| compound | space group | case | method | remark | theoretical band gap [eV] |
|---|---|---|---|---|---|
| CaGa2P2 | P63/mmc | - | HSE06 | - | 0.80 |
| Bi8Ga15P8Zr | C2, no. 5 | - | r²SCAN+rVV10 | - | 0.00 |
| GeRb3Te3 | C2/c, no. 15 | - | DD-RSH-CAM with spin-orbit coupling | - | 2.51 |
| As2Cs2O8Ti | Pnma, no. 62 | - | HSE06 | - | 5.80 |
| Cu72ReSi23 | P-6m2, no. 187 | treated as non-magnetic | r²SCAN | - | 0.00 |
| Cu3InTe4 | I-42m, no. 121 | - | r²SCAN+rVV10 | - | 0.00 |
| Ba16Cu15AuO24 | Cm | - | r²SCANh | - | 3.13 |
| Bi2CaSe4 | R-3m, no. 166 | - | HSE06 | - | 1.17 |
| Au8Br8Cs8I15Mn | P1, no. 1 | - | HSEsol | - | 0.00 |
| Al24Ca15O52Zn | R3m, no. 160 | - | r²SCAN | - | 4.39 |
| Br6GdK3 | C2, no. 5 | - | r²SCAN+rVV10 | - | 3.69 |
| TlHoTe2 | R-3m | - | r²SCAN+rVV10 | 4f levels left out | 0.78 |
| KSnO2 | P-1 | - | DD-RSH-CAM with spin-orbit coupling | - | 4.83 |
| Ca7F16Zn | Fm-3m, no. 225 | - | PBE0 | - | 8.90 |
| Ca2NbNdO6 | Pc, no. 7 | - | HSE06 | 4f levels left out | 5.34 |
| K3Ta(O2)4 | I-42m | - | HSE06 | - | 5.53 |